Computed values

triclinic AuSb4P5 (P-1, No. 2) / r2SCAN+rVV10 / formation energy per atom: 0.04 eV per atom
rhombohedral La-Ir compound La5Ir3 (R-3m, No. 166) / r2SCAN / formation energy per atom: -0.70 eV per atom
rhombohedral Mn8Si (manganese silicide) (R-3m, No. 166) / r2SCAN / formation energy per atom: -0.03 eV per atom
trigonal CuGa3O5 (copper gallium oxide) (P-3m1, No. 164) / r2SCAN / formation energy per atom: -1.79 eV per atom
RhVO4 (Pnc2) / SCAN / formation energy per atom: -1.91 eV per atom
monoclinic BiCuVO5 (bismuth copper vanadium oxide) (P21/c, No. 14) / r2SCAN+rVV10 / formation energy per atom: -1.77 eV per atom
monoclinic SnSi6 (tin silicide) (P21/m, No. 11) / r2SCAN / formation energy per atom: 0.04 eV per atom
monoclinic VCr2CoAs3 (vanadium chromium cobalt arsenide) (C2/m, No. 12) / r2SCAN+rVV10 / formation energy per atom: -0.40 eV per atom
Cu2GaGe (Fm-3m) / r2SCAN / formation energy per atom: 0.23 eV per atom
W2Mo2Mn (P4/nmm) / r2SCAN / formation energy per atom: 0.11 eV per atom
half-Heusler VCoSb / r2SCAN / formation energy per atom: -0.18 eV per atom
tetragonal Ca-Nb-Pd compound CaNb4Pd2 (I4/mmm, No. 139) / r2SCAN / formation energy per atom: -0.27 eV per atom